Simulation summary

Task: estimate the r2SCAN result for the (0 1 0) surface of monoclinic Fe$_{5}$CoAl$_{6}$ in No. 10 (top layer 3 Al, then Fe$_{2}$Co and, on the other side, top layer 3 Fe, then 3 Al).
Answer: mean surface energy 2.24 J/m² and mean tensile surface stress averaged over directions 1.3 N/m

Task: estimate the r2SCAN with HSE06 band edges result for Si vacancy in ZnSiAsP in I212121 (in the growth that favours it most) (remark: further charges may be stable).
Answer: formation energy with Fermi level at valence band top (charge +2) 1.32 eV, formation energy with Fermi level at valence band top (charge +1) 1.65 eV, formation energy with Fermi level at valence band top (charge 0) 2.21 eV, formation energy with Fermi level at valence band top (charge -1) 3.92 eV, formation energy with Fermi level at valence band top (charge -2) 5.03 eV and formation energy with Fermi level at valence band top (charge -3) 6.53 eV